First-principles data

At the GW (G0W0 from PBE) level, 2H-WSe2 in P63/mmc (remark: doubtful) shows a theoretical electronic band gap of 1.67 eV. Experimentally, it has a band gap of 1.2 eV (2H, bulk, indirect).
At the DFT (r2SCAN) level, Ta2O5 in Pmmn, No. 59 (-1.5% uniaxial strain along [010]) shows a theoretical electronic band gap of 2.91 eV. In the lab, unstrained Ta2O5 (phase not stated) shows a band gap of 3.9 eV.
According to vdW-DF-cx, Pb3SiSe in P3m1, No. 156 has a theoretical electronic band gap of 0.00 eV.
At the DFT-LDA level, Si2GeSn in P-4m2, No. 115 (+1.6% uniaxial strain along [110], other dimensions held) shows a theoretical electronic band gap of 0.00 eV.
At the vdW-DF level, tetragonal WO3 in P4/ncc, No. 130 (+3% biaxial strain in the (100) plane, other dimensions held) shows a theoretical electronic band gap of 0.47 eV. Experimentally, unstrained WO3 (P21/c) has a band gap of 2.8 eV (approximate).
According to DFT (PBE), HfWS5 in Pmn2_1, No. 31 (at 2.5 GPa) has a theoretical electronic band gap of 0.00 eV.
According to DFT (r2SCAN), CsKH6PbO6 in R3, No. 146 has a theoretical electronic band gap of 2.66 eV.
At the PBE+D3(BJ) level, TaMo3Se8 in Imm2 (-1% biaxial strain in the (010) plane) shows a theoretical electronic band gap of 0.00 eV.